DFT results

ωB97M-V//ωB97X-D3(BJ) run on gaseous Ru(Me-amd)⁻, quintet, anion of: (N,N'-dimethylacetamidinato)ruthenium (remark: the triplet is spin-contaminated, so the true gap may differ much) finished: spin-state splitting E_triplet − E_quintet (no ZPE) = 0.20 eV
B3LYP-D4/C-PCM run on second transition state in the aqueous cleavage of the Si-O bond of Si(OH)3-OAs(OH)2 (a cluster model of arsenic-doped oxide) by HF, 3 further explicit waters, etchant at 1 mol/L, associative path; at this point: Si-O breaks and H transfer finished: Si–O distance to the leaving group = 1.913 Å, imaginary frequency magnitude = 751 1/cm
r2SCAN-D4//ωB97X-D3(BJ) run on the gas-phase reaction Hf(N(CH3)2)4 + SiH(NH2)3 → HfH(N(CH3)2)3 + Si(NH2)3(N(CH3)2), second reactant: a molecular model of a hydride on nitride; surface modeled: silicon nitride (remark: not checked against measurements) finished: enthalpy of reaction at 298 K = 25.3 kJ/mol
PBEsol on HSE06 geometries run on SiO2 on the polar faces of 4H-SiC (model 4), C dangling bond (backed by three C, a C on a Si site of the top layer) with added Cl (charge 0; at the interface at the Si face (0001) of 4H-SiC; nearest its centre are Cl at 0.9 Å, C at 0.9 Å and C at 2.0 Å) in a stack (remark: atoms' shifts narrowly missed their lab check; one small model of the interface) finished: defect-induced C 1s core-level binding-energy shift without final-state effects, for an individual atom 0.9 Å from the defect centre = 1.52 eV, defect-induced C 1s core-level binding-energy shift without final-state effects, for an individual atom 2.0 Å from the defect centre = 0.11 eV, defect-induced C 1s core-level binding energy shift (initial-state approximation, single atom at 2.1 Å from the defect centre, lower-valued of 2 groups there) = 0.13 eV, initial-state contribution to the defect-induced C 1s binding-energy shift ΔE_B of an individual atom 2.1 Å from the defect center (algebraically higher of 2 distinct shifts at that distance) = 0.19 eV, defect-induced Si 2p core-level binding energy shift (initial-state approximation, mean of 5 atoms at 3.1 Å from the defect centre) = 0.04 eV, defect-induced Si 2p core-level binding-energy shift without final-state effects, for an individual atom 3.2 Å from the defect centre = 0.07 eV
rev-vdW-DF2//r2SCAN+rVV10 run on Ge(001)-(2×1), bare except at the reaction site, reaction Cl* + H* → HCl(g) (recombinative desorption) at neighbouring atoms of two dimers in one row (Ge-Cl and Sn-H), cell cross-section 2.56 nm² parallel to the surface (remark: not checked against measurements) finished: reaction energy to the separated products = 1.06 eV, energy change of reaction up to the adsorbed products = 0.77 eV, E_des (product) = 0.29 eV
HSE06 + a hydrogenic model with r2SCAN's band mass run on ZnSe, indium substitutional on zinc (In_Zn) (remark: the host's gap may be too narrow; this method missed its lab check) finished: trap level E_t − E_v (+1/0) = 2.40 eV, trap depth E_c − E_t (+1/0) = 0.02 eV; vs experiment: ZnSe (F-43m): defect level below the conduction band 28.9 meV (for In, donor, Zn site), defect level below the conduction band 28.9 meV (for In, donor)
LAK on r2SCAN geometries run on amorphous InGaZnO_x (In/Ga/Zn molar ratio 3/2/1), In atom (neighbours O at 2.11, 2.12, 2.12 and 2.18 Å; nearest metal In at 3.17 Å; 3.79 Å from the defect) at an O vacancy holding one H (charge 0; as H on metal; the missing O was bonded to 1 In, 1 Ga and 1 Zn; nearest metals Zn at 1.9 Å, Ga at 1.9 Å, In at 2.2 Å, Ga at 3.3 Å and Ga at 3.8 Å) (remark: not checked against measurements; a learned potential made the glass; the isotropic part lacks core polarization; this form is never the stable one in HSE06) finished: ¹¹⁵In Fermi contact hyperfine coupling = 1793 MHz, ¹¹⁵In hyperfine coupling tensor principal component (smallest in magnitude) = 1734 MHz, ¹¹⁵In hyperfine interaction along the principal axis of second-strongest coupling = 1737 MHz, principal hyperfine parameter A_ii of ¹¹⁵In (largest in magnitude) = 1908 MHz
r2SCAN+rVV10 run on c-HfO2 (100) slab in vacuum (Fm-3m, 4 cation layers), adsorbate-free (remark: not checked against measurements; the film left that phase as it relaxed, and what it became depends on the search) finished: surface excess stress per side of the slab, parallel to the 5.04 Å cell axis (negative if compressive) = 0.18 N/m, excess in-plane normal force per unit width per face perpendicular to the 5.04 Å cell edge (positive in tension) = 0.17 N/m, magnitude of the shear component of the excess stress per face along the 5.04 Å axis = 5.71 N/m
r2SCAN + Landauer transport run on Ta at the [1-10]-tilt Σ3 (111) symmetric grain boundary in bcc Mo, taking the place of molybdenum atoms, 1.45 solute atoms per square nanometre (remark: this method missed its lab check on pure metals' clean boundaries; the solute hardly binds there; the solute's site lies off the boundary plane; may not be converged) finished: impurity-induced excess boundary resistance (resistance × area) = 0.002 fΩ m², resistance-area product = 0.789 fΩ m², average probability of electron reflection = 48.8 %, areal Landauer conductance = 0.6190 ×10¹⁵ S/m²
DFT-PBEsol run on hydroxylated α-Al2O3(0001), with 15.3 bridging OH per nm², band of the O-H stretch of hydrogen-bonded OH bonded to two Al (one mode per cell) at the reacting site before the step O-H* + Hf(OMe)4 → O-Hf(OMe)3* + MeOH, 1.4 nm² cell (remark: not checked against measurements; rough, from few k-points) finished: IR intensity per cell summed over both in-plane directions = 710 km/mol
r2SCAN on HSE06 geometries run on low quartz (SiO2), boron substitutional on silicon next to a carbon substitutional on oxygen (B_Si–C_O), charge -1, spin 1, about C1 symmetry, nucleus: C with 1 B at 1.59 Å and 1 Si at 1.78 Å, part of the defect and with the most spin finished: net unpaired spin inside the atomic Voronoi polyhedron = 1.667 electrons
ωB97M-V//ωB97X-D3(BJ) run on gaseous HfBr(NMe2)3, name: bromotris(dimethylamido)hafnium (remark: not checked against measurements; the ion is at best metastable; a dipole-bound anion wouldn't show in this basis) finished: adiabatic electron affinity = -0.36 eV
ωB97M-V/SMD//B3LYP-D4 run on first transition state in the aqueous cleavage of the Si-N bond of Si(NH2)2F-NHSiH3 (a cluster model of silicon nitride) by HF with HCl, 3 further explicit waters, etchant at 1 mol/L, its parts already together, associative path; at this point: Si-F forms and H transfer finished: Wiberg index of the scissile Si–N bond to the leaving group = 0.83, IAO charge on the central Si atom = 1.89 e, IAO atomic charge on the departing N atom = -1.20 e, Wiberg bond index of the forming Si–F bond = 0.09
ωB97X-D3(BJ) run on gaseous VF⁺, quartet, cation of: vanadium monofluoride finished: q_Hirshfeld(V) = 1.19 e, q_Hirshfeld(F) = -0.19 e, Hirshfeld spin on V = 2.96, Hirshfeld spin on F = 0.04
ωB97M-V//ωB97X-D3(BJ) run on gaseous ReF2, name: rhenium difluoride finished: Re 6s AO contribution to the excess-electron MO (optimized anion) = 70 %, Re 5d AO contribution to the excess-electron MO (optimized anion) = 27 %, rms radius of the anion orbital holding the extra electron after geometry relaxation = 1.9 Å
scalar-relativistic Hartree-Fock run on an isolated pair of neutral Sc and Rh atoms, lowest electronic state found, head-on collision, by centre-of-mass energy (remark: not checked against measurements) finished: minimum interatomic separation R_min in a collision at 3 eV = 1.704 Å, minimum interatomic separation R_min in a collision at 10 eV = 1.467 Å, minimum interatomic separation R_min in a collision at 30 eV = 1.261 Å, minimum interatomic separation R_min in a collision at 100 eV = 1.017 Å, minimum interatomic separation R_min in a collision at 300 eV = 0.803 Å, minimum interatomic separation R_min in a collision at 1000 eV = 0.588 Å
transition-state theory on optB88-vdW//r2SCAN+rVV10 run on β-Si3N4(0001) with mixed OH/NH termination (6.0 and 6.0 groups per nm², respectively), reaction O-H* + MoO2(acac)2 → O-MoO2(acac)* + Hacac (MoO2(acac)2 = bis(acetylacetonato)dioxomolybdenum), A = 1.50 nm², P = 10 Pa (remark: not checked against measurements; the slab has a lower form) finished: E_A (Arrhenius) for volatile product desorption at 250 °C = 0.67 eV, base-10 logarithm of the product desorption rate constant in s⁻¹ at 250 °C = 11.0
PBE0-D3(BJ)//ωB97X-D3(BJ) run on gaseous AsHMe, name: hydrido(methyl)arsenic (remark: not checked against measurements) finished: IP_vert = 8.64 eV, EA_v = 0.77 eV, adiabatic electron affinity = 0.83 eV, vertical detachment energy of the anion = 0.83 eV
harmonic transition-state theory on RPBE//rev-vdW-DF2 run on C2H6* → C2H5* + H* on Cu(111) (remark: the reactant is unbound in this method, so this means little) finished: base-10 logarithm of the forward reaction rate constant in s⁻¹ at 200 °C = -6.1, base-10 logarithm of the forward reaction rate constant in s⁻¹ at 300 °C = -3.1, base-10 logarithm of the forward reaction rate constant in s⁻¹ at 400 °C = -1.0
r2SCAN ΔSCF run on Ge, substitutional carbon atom next to a substitutional nitrogen atom (C_Ge–N_Ge), at the measured lattice, charge -3, atom: C with 1 N at 1.24 Å and 2 Ge at 2.05 to 2.10 Å, part of the defect (remark: such values missed their lab check; one k-point can split like atoms by about 0.3 eV) finished: initial-state component of the C 1s XPS chemical shift, referenced to carbon substituting for germanium in the 0 charge state = -0.42 eV
DFT-PBEsol run on Li2Ni12P7 in P-6, r2SCAN structure finished: v_F (Fermi-surface average) = 2.71 ×10⁵ m/s
r2SCAN+rVV10 run on bare W(110), reaction HfCp(NMe2)3 → C11H22HfN3* + H* (by C-H scission; HfCp(NMe2)3 = (cyclopentadienyl)tris(dimethylamido)hafnium) at a full inhibitor layer of methanethiol (bound by MeSH → CH3S* + ½ H2; 8.1 per nm²), 1.48 nm² cell finished: QTAIM charge of the reacting W atom at the transition state = 0.25 e, QTAIM charge of the reacting C atom at the transition state = 0.42 e, QTAIM charge of the reacting H atom at the transition state = -0.27 e
PBEsol on r2SCAN geometries run on ZnS in P6_3mc, No. 186, slip by 1/3[-12-10] on the (10-10) plane, cut through the narrow interlayer gap, 1.10 Å wide (remark: not checked against measurements) finished: unstable SFE with both in-plane and out-of-plane relaxation = 1114 mJ/m²
a collision-limit estimate on CCSD(T)//PBE0-D3(BJ) run on gas-phase reaction Si(NMe2)3(StBu) → Si(NMe2)3 + StBu (remark: not checked against measurements) finished: log10 of the upper-bound first-order rate constant (s⁻¹) in the high-pressure limit at 200 °C = -20.5, log10 of the upper-bound first-order rate constant (s⁻¹) in the high-pressure limit at 300 °C = -13.2, log10 of the upper-bound first-order rate constant (s⁻¹) in the high-pressure limit at 400 °C = -8.1